Computed values

[PET-OMat-S+D3(BJ) (machine-learned potential)] perovskite RbMnF3 (space group #221): volume = 15.7 Å³/atom
[PBE] Cd2Zn3O5 (space group Immm), at 4 GPa: volume = 11.8 Å³/atom